Computed values

compound  symmetry  case  method  remark  result
CaPbTeS  P4/mmm, no. 123  -  DFT (PBEsol)  -  stiffness matrix element C44 15.46 GPa; energy relative to the composition-weighted average of CaPbTe2 and CaPbS2 in their P4/mmm forms 107.9 meV/atom; VRH Poisson's ratio 0.266; v_L (polycrystal) 3.789 km/s; shear sound speed (polycrystalline) 2.138 km/s; Debye temperature (elastic) 231.4 K
Cd3ZnS2Te2  Pm, no. 6  neutral cadmium monovacancy (site 1 of 3), cell size N_atoms = 32  optB88-vdW  -  calculated largest gap near E_F 0.935 eV; calculated HOMO-LUMO energy gap ΔE_HL 0.000 eV
Ti6CSb2  Fm-3m, no. 225  (101) surface, 14.3 Å thick layer  HISS  doubtful: it includes the strain energy of another functional's geometry  surface energy γ 1.4 J/m²
PtAgCu2 intermetallic  P4/mmm, no. 123  (110) surface, 7.9 Å thick layer  EAM (force field)  -  surface energy γ 1.7 J/m²
platinum tin telluride PtSnTe  Pca2_1, no. 29  neutral tin monovacancy, cell size N_atoms = 24  DFT (PBEsol)  -  density of states within about 0.4 eV of the Fermi energy 0.291 states/eV per atom
scandium platinum germanide Sc2Pt5Ge  Pbam, no. 55  gold substitutional on platinum (site 2 of 3), 10% Au doping  DFT (PBEsol)  -  density of states within about 0.4 eV of the Fermi energy 0.481 states/eV per atom
strontium gold phosphide SrAuP  I4_1md, no. 109  (100) surface, 4.3 Å thick layer  rev-vdW-DF2  -  electron affinity χ 2.0 eV
TaRh2 intermetallic  Cmcm, no. 63  (001) surface, 7.8 Å thick layer  r2SCAN+SOC  -  density of states within about 0.2 eV of the Fermi energy 0.736 states/eV per atom
Sr2Cu2Zn intermetallic  C2/m, no. 12  lithium substitutional on copper, 1 out of 14  AM05  doubtful: it includes the strain energy of another functional's geometry  substitution energy 0.1 eV
MgIrZn intermetallic  C2/m, no. 12  neutral zinc-on-magnesium antisite, 36-atom simulation cell, with respect to the elemental phases  PET-OMAD-S (machine-learned potential)  -  E_form 0.8 eV
BiSb5SeTe8  P1, no. 1  neutral tellurium monovacancy (site 3 of 8), cell size N_atoms = 30  HSE06+D3  -  calculated largest gap near E_F 0.641 eV; calculated HOMO-LUMO energy gap ΔE_HL 0.641 eV
La3Y5ScGa6  F222  -  DFT (r2SCAN)  -  density of states within about 0.4 eV of the Fermi energy 0.870 states/eV per atom; energy relative to the composition-weighted average of LaSc2Ga2 and LaY2Ga2 in their I4/mmm forms 5.754 meV/atom